ZnBeSe2 [I-42d] was studied in AMSET without the carriers' screening of phonons (r2SCAN's bands fitted to HSE06's, with spin-orbit coupling), where its Fröhlich scattering fraction for electrons in the impurity-free crystal at 600 K equals 97 %, its best-to-worst-axis S²σ ratio at 600 K from AMSET, at the electron concentration that maximizes the best-axis S²σ equals 1.0, its maximum n-type power factor along the best axis at 600 K (AMSET) equals 15.2 μW/(cm K²), its AMSET n-type conductivity at 600 K for n = 10¹⁹ cm⁻³ equals 72 S/cm and its AMSET-calculated mobility at 600 K for an electron concentration of 10¹⁹ cm⁻³ equals 45 cm² V⁻¹ s⁻¹.
tetragonal HfCu4Se4 [I-42m] was studied in AMSET without the carriers' screening of phonons (r2SCAN's bands fitted to HSE06's, with spin-orbit coupling), where its Fröhlich scattering fraction for electrons in the impurity-free crystal at 600 K equals 90 %, its best-to-worst-axis S²σ ratio at 600 K from AMSET, at the electron concentration that maximizes the best-axis S²σ equals 2.0, its maximum n-type power factor along the best axis at 600 K (AMSET) equals 27.0 μW/(cm K²), its AMSET n-type conductivity at 600 K for n = 10¹⁹ cm⁻³ equals 86 S/cm and its AMSET-calculated mobility at 600 K for an electron concentration of 10¹⁹ cm⁻³ equals 53 cm² V⁻¹ s⁻¹.
Within AMSET without the carriers' screening of phonons (r2SCAN's bands fitted to HSE06's, with spin-orbit coupling), ZnAlAsS [R3m] is found to have a Fröhlich scattering fraction for electrons in the impurity-free crystal at 600 K of 97 %, a best-to-worst-axis S²σ ratio at 600 K from AMSET, at the electron concentration that maximizes the best-axis S²σ of 1.1, a maximum n-type power factor along the best axis at 600 K (AMSET) of 7.2 μW/(cm K²), an AMSET n-type conductivity at 600 K for n = 10¹⁹ cm⁻³ of 131 S/cm and an AMSET-calculated mobility at 600 K for an electron concentration of 10¹⁹ cm⁻³ of 82 cm² V⁻¹ s⁻¹.
Within AMSET without the carriers' screening of phonons (r2SCAN's bands fitted to HSE06's, with spin-orbit coupling), trigonal RhLaTeO6 [P-31c] is found to have a Fröhlich scattering fraction for electrons in the impurity-free crystal at 600 K of 88 %, a best-to-worst-axis S²σ ratio at 600 K from AMSET, at the electron concentration that maximizes the best-axis S²σ of 3.0, a maximum n-type power factor along the best axis at 600 K (AMSET) of 3.3 μW/(cm K²), an AMSET n-type conductivity at 600 K for n = 10¹⁹ cm⁻³ of 1 S/cm and an AMSET-calculated mobility at 600 K for an electron concentration of 10¹⁹ cm⁻³ of 1 cm² V⁻¹ s⁻¹.